{"formula": "NiAs-type TiSe", "sg": "P63/mmc", "xc": "LDA", "electronic DOS in a window of about ±0.4 eV centered on the Fermi energy [states/eV per atom]": 0.720}
{"formula": "Pt-Pd-Ni compound Pt₄Pd₇Ni", "sg": "#164", "case": "Co_{Pd} (site 3 of 4), 14.3% Co substitution", "xc": "optB88-vdW", "electronic DOS in a window of about ±0.4 eV centered on the Fermi energy [states/eV per atom]": 1.610, "spin polarization around the Fermi energy [%]": -15.51, "total spin magnetic moment of the cell [Bohr magnetons]": 3.185, "largest atomic spin magnetic moment [Bohr magnetons]": 1.864}